{"compound": "SnCSi6", "space_group": "P-42m", "method": "DFT (PBEsol)", "formation energy [eV/atom]": 0.3}
{"compound": "InAlP2", "space_group": "P3m1", "system": "-1.5% uniaxial strain along [0001]", "method": "QSGW", "calculated smallest direct gap [eV]": 2.733, "experiment": "Al0.5In0.5P (alloy, F-43m): smallest direct gap 2.61 eV (film, 6e+17 carriers per cm³, p-type cladding layer in laser structure, photoreflectance)"}